Calculated properties

Crystal, Space group, System, Method, Remark, Result
BiBO3, Cc, -, DFT-r2SCAN, -, density 6.92 g/cm³; cohesive energy 5.38 eV/atom
monoclinic Ag₂Zn₂ThSiO₁₂As₂, No. 15, (1 3 0) slab, DFT-r2SCAN, perhaps lowered by a distortion, surface formation energy 0.63 J m-2
rhombohedral Be₃Co₅GeSi, No. 160, -, "r2SCAN, harmonic", -, "r²SCAN maximum phonon frequency ω_max 512 cm⁻¹; lowest cell-doubling phonon frequency (r2SCAN, negative if imaginary) 41 cm⁻¹; upper bound over lower bound of the lowest forbidden phonon frequency range (DFT-r2SCAN, 1 if there is none) 1.15; r2SCAN harmonic volumetric specific heat at 298 K 3.55 MJ/(m³·K)"
SrCuP3, P212121, -, DFT-r2SCAN, -, magnetization M 0.00 Bohr magnetons per atom
tetragonal tungsten oxytetrabromide (WOBr₄), No. 79, (5 3 0) slab, DFT-r2SCAN, -, surface formation energy 0.04 J m-2
monoclinic Ir₂CdSe₄, No. 12, -, DFT-r2SCAN, -, bulk modulus B 67 GPa
orthorhombic GeS, Pnma, -, r2SCAN+D4, -, modulus of rigidity 23 GPa; tensile modulus 54 GPa
rhombohedral AlBeAsTe, No. 160, -, DFT-HSE06, -, calculated bandgap energy 2.34 eV
cubic bismuth oxide (Bi₂O₃), No. 227, -, DFT-r2SCAN, -, electronic dielectric permittivity εel (r2SCAN meta-GGA) 4.90
tetragonal SnInAgSe₄, No. 82, (1 0 1) slab, r2SCAN+rVV10, may be polar, surface formation energy 0.57 J m-2
monoclinic Nb₂GaScO₈, No. 3, (0 1 1) slab, DFT-r2SCAN, -, surface formation energy 1.19 J m-2
Ba2Sr2LaAl3Ta2O15, R-3m, -, DFT-r2SCAN, -, magnetization M 0.00 Bohr magnetons per atom